Calculated properties

Task: estimate the revPBE result for the (110) surface of B2 NiMn (space group Pm-3m) (10.1 Å film) (remark: doubtful: it includes the strain energy of another functional's geometry).
Answer: γ_surf 1.81 J m-2

Task: estimate the DFT-r2SCAN result for the (010) face of BAlN2 (space group Pmn21) (film thickness 10.1 Å) (remark: doubtful: it includes the strain energy of another functional's geometry).
Answer: γ_surf 6.13 J m-2

Task: estimate the DFT-PBEsol result for the (11-20) surface of Mg2Sn2As3 (space group R3m) (8.1 Å film) (remark: doubtful: it includes the strain energy of another functional's geometry).
Answer: γ_surf 0.50 J m-2

Task: estimate the PET-MAD-S 1.6 (machine-learned potential) result for the (11-20) face of SrLa (space group P-6m2) (film thickness 5.8 Å).
Answer: γ_surf 0.57 J m-2

Q: What does PET-MAD-S 1.6 (machine-learned potential) give for the (100) face of ferroelectric orthorhombic HfO2 (film thickness 5.2 Å)?
A: The γ_surf is 1.41 J m-2.

Q: What does DFT-PBE give for the (100) face of argutite (GeO2) (film thickness 6.6 Å) (remark: doubtful: it includes the strain energy of another functional's geometry)?
A: The γ_surf is 0.76 J m-2.

Task: estimate the DFT-PBE result for the (10-10) face of TaMoN2 (space group P-3m1) (film thickness 7.4 Å) (remark: doubtful: it includes the strain energy of another functional's geometry).
Answer: γ_surf 2.06 J m-2

Q: What does DFT-r2SCAN give for the (100) face of Li2Sn5 (space group P4/mbm) (film thickness 5.1 Å) (remark: doubtful: it includes the strain energy of another functional's geometry)?
A: The γ_surf is 0.46 J m-2.